Simulation summary

hybrid DFT (HSE06) run on Li₂LaAlO₄ [#152] finished: computed band gap = 5.6 eV